First-principles data

CCSD(T)//ωB97X-D3(BJ) run on vapor-phase ligand metathesis of SiH2Cl2 with Zn(C2H5)2 giving SiHCl2CH2CH3 and ZnH(C2H5) (remark: not checked against measurements) finished: ΔH of reaction at 298 K = -32.8 kJ/mol
RPBE on r2SCAN geometries run on Pt [Fm-3m], Sn on Pt's site at the coherent twin boundary on (111) (remark: not checked against measurements) finished: E_seg at the site nearest the fault plane, negative for binding = -0.056 eV, segregation energy at the lowest-energy site near the fault (negative = bound) = -0.060 eV
DFT-PBEsol run on wurtzite Al0.75Sc0.25N co-doped with Zn (8.33% of cation sites) and Ti (8.33% of cation sites), stress-free, Al28Sc12Ti4Zn4N48 SQS supercell, one configuration finished: open-circuit LA velocity along c, v_L^D = 8.17 km s⁻¹
DFT (r2SCAN) run on amorphous In-Ga-Zn oxide (In:Ga:Zn = 1:1:4), O atom (bonded to 1 Ga and 3 Zn; 3.62 Å from the defect) at interstitial H (charge -1; as H on metal; nearest metals Ga at 1.5 Å, Ga at 2.3 Å, Zn at 2.5 Å, Zn at 3.0 Å and Ga at 3.1 Å) (remark: not checked against measurements; a learned potential made the glass; usually not the lowest form at this charge; without the cell's charged background, about 0.2 eV higher per unit of positive charge; with the core hole its sign may differ) finished: initial-state ΔBE(O 1s) vs. the O mean in the defect-free film = -0.11 eV, ΔE_B(O 1s, initial state) with respect to the same site in the defect-free cell = -0.02 eV
DFT-PBEsol run on strontium-doped Hf0.5Zr0.5O2, monoclinic P21/c polymorph, 6.25% cation-site substitution, 3.12% of O sites vacant as compensation, stress-free, Hf15Zr15Sr2O62 SQS supercell, one configuration (remark: not checked against measurements) finished: mean electronic dielectric constant = 5.01
r2SCAN+rVV10 run on free-standing TiO2(100) (α-PbO2-type parent phase, Pbcn, No. 60, thickness of 10 cation layers), Miller indices referred to a 4.5 × 5.5 × 4.9 Å cell, clean surface (remark: not checked against measurements) finished: surface energy (mean of both faces) = 1.73 J m-2, abs. face-to-face vacuum-level offset = 0.00 eV
ωB97M-V/SMD//B3LYP-D4 run on water attack on cluster-modeled GeO2 (GeCl(OH)2-OGeH3) with Ge-O bond rupture in aqueous solution, associative mechanism, in pure water, 3 extra water molecules treated explicitly (remark: this method missed its lab check) finished: electronic energy change from the isolated reactants to intermediate 3 (adduct) = -43.3 kJ/mol, electronic energy of the fourth transition structure (breaking of the Ge–O bond) measured from the reactants at infinite separation = -23.9 kJ/mol, electronic energy ΔE of the product complex referenced to the free reactants = -33.9 kJ/mol
DFT (r2SCAN) run on a-InZnO (In:Zn = 1:1), In atom (bonded to 5 O at 2.02 to 2.18 Å), melt-quench model no. 1, without defects (remark: such values missed their lab check, which had only other elements; a learned potential made the glass) finished: ¹¹⁵In NQCC (C_Q) = 147 MHz, asymmetry parameter of the nuclear quadrupole interaction = 0.43
scalar-relativistic r2SCAN run on B–Re pair (neutral atoms, isolated), best candidate found for the electronic ground state finished: HOMO level at 1.1 Å separation = -4.54 eV, HOMO level at 1.2 Å separation = -4.94 eV, HOMO level at 1.3 Å separation = -5.16 eV, HOMO level at 1.4 Å separation = -5.27 eV, HOMO level at 1.5 Å separation = -5.35 eV, HOMO level at 1.6 Å separation = -5.43 eV
RPBE on r2SCAN+rVV10 geometries run on one Sb atom on a substrate-free InSe single layer with an isolated Se vacancy in the uppermost Se plane (remark: the same calculation in r2SCAN+rVV10 missed its lab check; may not be converged) finished: binding energy at the most stable site, relative to the free atom (positive = bound) = 1.80 eV, transition-state energy relative to the isolated atom, for passage through the sheet = 0.54 eV, energy relative to an adatom on the pristine sheet at its deepest site = -1.89 eV, ΔE_TS for passing through the sheet (ref. adatom on pristine sheet) = 0.45 eV
PBE0-D3(BJ)//ωB97X-D3(BJ) run on gaseous Mo(PMe3)2⁺, sextet, cation of: bis(trimethylphosphine)molybdenum finished: change in electronic energy from sextet to quartet = 0.71 eV
r2SCAN+rVV10//rev-vdW-DF2 run on reaction CH3C* + O* → CH2C* + OH* on the Ru(0001) surface (remark: not checked against measurements) finished: ΔE_r (each adsorbed species calculated separately) = 0.63 eV
ωB97X-D3(BJ) run on the transition state of the gas-phase oxidative addition RhCl(PF3) + N2H4 → Rh(NH2)2Cl(PF3), triplet path finished: breaking N-N bond distance = 1.87 Å, MBO of the breaking N–N bond = 0.64, Rh-N distance (shorter forming bond) = 2.02 Å, Rh-N Mayer bond order (shorter forming bond) = 0.61, Rh-N distance (longer forming bond) = 2.06 Å, Rh-N Mayer bond order (longer forming bond) = 0.65
DFT (r2SCAN) run on low-density amorphous structure of InGaZnO4 at 4.75 grams per cubic centimetre, O atom (bonded to 1 In and 2 Ga; 3.09 Å from the defect) at an O vacancy (charge +2; the missing O was bonded to 1 In and 2 Ga; nearest metals Ga at 1.9 Å, Ga at 2.0 Å, In at 2.4 Å, Ga at 3.3 Å and Ga at 3.5 Å) (remark: such values missed their lab check; a learned potential made the glass) finished: nuclear quadrupole coupling constant C_Q of ¹⁷O = 6.13 MHz, asymmetry parameter of the nuclear quadrupole interaction = 0.29
ωB97M-V//ωB97X-D3(BJ) run on the gas-phase reaction HCl + Si(CH3)(OSiH3)3 → CH4 + SiCl(OSiH3)3, second reactant: a molecular model of a methyl; surface modeled: a low-k organosilicate (remark: not checked against measurements) finished: ΔH of reaction at 298 K = -91.1 kJ/mol, Gibbs free energy of reaction at 100 °C and 1 bar = -97.2 kJ/mol, Gibbs free energy of reaction at 200 °C and 1 bar = -97.9 kJ/mol, Gibbs free energy of reaction at 300 °C and 1 bar = -98.2 kJ/mol, Gibbs free energy of reaction at 400 °C and 1 bar = -98.2 kJ/mol
optB88-vdW//rev-vdW-DF2 run on *CH2C(O)CHC(CH)O → *CH2C(O)CHC(C)O + *H over Rh(211) (remark: not checked against measurements) finished: ΔE_r (each adsorbed species calculated separately) = -0.18 eV